rock-salt titanium(III) nitride
functional: r²SCAN
formation energy per atom: -2.0 eV atom⁻¹
experimental value: formation enthalpy -338 kJ/mol (fcc)

Al2Cu (P-3m1)
functional: PET-OMat-S (machine-learned potential)
formation energy per atom: -0.1 eV atom⁻¹
experimental value: Al2Cu (I4/mcm): formation enthalpy -9.75 kcal/mol (298 K)

ordered Sn₀.₅Ge₀.₅O₂ (P2, monoclinic)
functional: MACE-MPA-0 (machine-learned potential)
formation energy per atom: -1.6 eV atom⁻¹

AlInGa2O6 (Cm)
functional: PBEsol+D3(BJ)
remark: doubtful: it includes the strain energy of another functional's geometry
formation energy per atom: -2.0 eV atom⁻¹